Crystal; System; Method; Remark; Arrhenius activation energy at 400 °C, relative to the adsorbed state [eV]; log10 of the rate constant from the adsorbed state in s⁻¹ at 400 °C; log10 of the reaction probability per surface collision at 400 °C
amorphous MoO3 slab with a surface OH density of 4.1 per nm², modeling the native oxide on molybdenum; "reaction [C4H9O3P]H* + MoO2Cl2 → [C4H9O3P]MoO2Cl* + HCl at a full inhibitor layer of butylphosphonic acid (bound by BuPO3H2 + OH* → PC4H10O3* + H2O; 3.4 per nm²), in-plane cell area 1.46 nm², pressure of the gas 10 Pa"; transition-state theory on rev-vdW-DF2//r2SCAN+rVV10; "not checked against measurements; from a constrained structure, not a true saddle; one patch of a glass that a learned potential made; with estimated vibrations"; 0.56; 9.1; -5.3